Simulation summary

r2SCAN-L predicts that a N_S center (site 4 of 5) in monoclinic ordered SnMoS3.5Te0.5 (Cm) (1 in 28) (remark: doubtful: it includes the strain energy of another functional's geometry) has a substitution energy E_sub of 1.19 eV.
SOGGA11 predicts that a Be_Sn center in hexagonal SnTi2 (P6_3/mmc) (1 in 12) (remark: doubtful: it includes the strain energy of another functional's geometry) has a substitution energy E_sub of 1.26 eV.
r2SCAN+SOC predicts that Ag substituting for Nb in A15 Nb3Al (Pm-3n) (1 in 24) (remark: doubtful: it includes the strain energy of another functional's geometry) has a substitution energy E_sub of 0.35 eV.
GGA-PBEsol predicts that an As_Se center in cubic MnNi3Se4 (P-43m) (1 in 16) has a substitution energy E_sub of 0.67 eV.
MACE-MPA-0+D3(BJ) (machine-learned potential) predicts that Sc substituting for Sn in Cu2ZnSnS4 (I-4) (1 in 4) has a substitution energy E_sub of -2.88 eV.
rev-vdW-DF2 predicts that Se substituting for Ru in Ca2Ru2O7 (I41/amd) (1 in 8) has a substitution energy E_sub of 2.12 eV.
HSE predicts that a Lu_Hf center in tetragonal dihafnium silicide (I4/mcm) (1 in 16) has a substitution energy E_sub of 0.79 eV.
HSE gives a Zr_Mo center in beta-Mn-type Al2CMo3 (1 in 12) a substitution energy E_sub of -1.21 eV.
GGA-PBEsol gives Al substituting for Ni (site 3 of 3) in Co3Ni5 (Cmmm) (1 in 20) a substitution energy E_sub of -1.04 eV.
r²SCAN predicts that a Sn_Hg center in coloradoite (mercury telluride) (1 in 16) has a substitution energy E_sub of 0.72 eV.
r²SCAN gives a Mo_As center in cubic AsCu3S4 (P-43m) (1 in 4) a substitution energy E_sub of -1.49 eV.
LDA predicts that Cu substituting for Sn in Ag2SnSiTe4 (Fmm2) (1 in 4) (remark: doubtful: it includes the strain energy of another functional's geometry) has a substitution energy E_sub of 0.90 eV.
GGA-PBEsol gives a Mn_Ru center in CsCl-type ruthenium monosilicide (Pm-3m) (1 in 16) a substitution energy E_sub of 0.39 eV.
r²SCAN gives a P_N center (site 1 of 3) in trigonal CN3Nb3Zr (P3m1) (1 in 12) a substitution energy E_sub of 2.98 eV.
HSE predicts that a Sr_Ti center in macedonite (lead titanate) (1 in 8) (remark: doubtful: it includes the strain energy of another functional's geometry) has a substitution energy E_sub of 6.61 eV.
PET-OMat-S (machine-learned potential) predicts that an As_Al center (site 1 of 2) in D022 niobium trialuminide (1 in 27) has a substitution energy E_sub of 0.96 eV.
HSE predicts that Sn substituting for Ga (next to 12 Ga) in HfGa7 (Fm-3m) (1 in 28) (remark: doubtful: it includes the strain energy of another functional's geometry) has a substitution energy E_sub of 0.63 eV.
PET-OMat-S (machine-learned potential) gives a Sn_Ga center (site 1 of 2) in tetragonal AgAuGa2Se4 (I-4) (1 in 10) a substitution energy E_sub of 0.98 eV.
vdW-DF predicts that a Pt_Ni center in tetragonal nickel cobaltite (I4_1/amd) (1 in 4) (remark: doubtful: it includes the strain energy of another functional's geometry) has a substitution energy E_sub of 2.90 eV.
GGA-PBEsol gives a Sc_Ti center in rhombohedral Co3CuTaTi (R3m) (1 in 4) a substitution energy E_sub of 0.07 eV.
r2SCAN+D3(BJ) predicts that a Se_O center in cubic O6OsRa2Y (Fm-3m) (1 in 18) (remark: not the ground state; doubtful: the cell isn't fully relaxed) has a substitution energy E_sub of 4.84 eV.
GGA-PBEsol gives a Ga_Mn center (site 4 of 4) in cubic manganese (I-43m) (1 in 29) (remark: doubtful: the cells may be in different spin or electronic states, so their differences needn't come from the stated change) a substitution energy E_sub of 0.05 eV.
r2SCAN-L gives Pd substituting for Ta (site 1 of 2) in 4Hb-TaS2 (P63/mmc) (1 in 12) (remark: doubtful: it includes the strain energy of another functional's geometry) a substitution energy E_sub of 2.95 eV.
HSE06+D3(BJ) gives a P_S center (site 6 of 6) in trigonal NbS3SeSn (P3m1) (1 in 18) a substitution energy E_sub of 1.39 eV.